DFT results

hexagonal KSnSb (P6_3mc); GW (G0W0 from PBE); calculated direct gap E_g,dir: 0.438 eV
trigonal Hg3Se2Te (P31m); revM06 (remark: doubtful: the run may have ended in a false, metastable or unconverged electronic or spin state); calculated E_gap: 0.7 eV
monoclinic Zr2Pt2S7Se (Cm), at 4 gigapascals; r2SCAN meta-GGA; lattice parameter a: 11.59 Å; b-axis lattice constant: 7.346 Å; lattice parameter c: 7.198 Å; density ρ: 6.033 g/cm^3; mean nearest-neighbour distance: 2.432 Å; avg. NN distance at the Pt site (6 neighbors): 2.422 Å
orthorhombic Mg4Sn3 (Immm), at 2 gigapascals; DFT (PBEsol); density of electronic states g(E) within roughly 0.2 eV on either side of the Fermi level: 0.394 states/eV per atom